Calculated properties

Task: estimate the DFT-r2SCAN result for the (110) surface of AuSnBi (F-43m) (12.1 Å film).
Answer: work function 4.25 eV

Q: What does BEEF-vdW give for the (100) surface of ZrTiSi (P4/nmm) (9.4 Å film)?
A: The computed E_gap is 0.00 eV.

Task: estimate the vdW-DF3-opt2 result for a neutral Sn vacancy in Ta3V4Sn (P4/mmm) (32-atom cell, from the pure elements) (remark: doubtful: it includes the strain energy of another functional's geometry).
Answer: defect formation energy 4.09 eV

Task: estimate the DFT (LDA) result for a vanadium atom occupying a manganese lattice site in MnPtSe4 (C2/m) (1 out of 6) (remark: not the ground state; doubtful: the moment doesn't fit the electron count, so bands are partly filled on this k-mesh).
Answer: net spin magnetization integrated over the cell 15.7 Bohr magnetons and largest local spin magnetic moment μ_spin 2.956 Bohr magnetons

Task: estimate the DFT-r2SCAN result for the BaFe2Se4(101) surface (I4/m) (4.3 Å thick film) (remark: not the ground state; doubtful).
Answer: work function 4.49 eV

Task: estimate the DFT-HSE06 result for a film, in (11-20) orientation, of Pt2PdTe6 (~10 Å slab cut parallel to {10-10} of the hexagonal parent structure, with Se occupying the outermost Te sites).
Answer: computed E_gap 0.00 eV

Task: estimate the PET-MAD-S 1.6 (machine-learned potential) result for Y3Sc3AsS5 (Cm).
Answer: formation enthalpy -2.13 eV per atom

Q: What does DFT-r2SCAN give for an iron atom occupying a nickel lattice site (site 3 of 4) in CaY3Ni8 (Cm) (1 out of 24)?
A: The substitutional energy is 0.65 eV.

Q: What does HISS give for PbSrHfS4 (Cmmm)?
A: The computed E_gap is 1.98 eV.

Task: estimate the DFT-PBEsol result for SrPd2Al (R-3m).
Answer: V/N 21.5 A^3/atom

Task: estimate the DFT-r2SCAN result for a neutral K vacancy (site 1 of 2) in K2YSbS4 (P2/m) (32-atom cell).
Answer: avg. 1NN radial relaxation around the defect (+ outward, − inward) 0.072 Å and max. displacement of host atoms 0.090 Å

Q: What does HSE06+D3(BJ) give for Te substituting for P (site 2 of 5) in SbP5 (Cm) (1 in 30) (remark: doubtful: it includes the strain energy of another functional's geometry)?
A: The substitutional energy is 0.92 eV.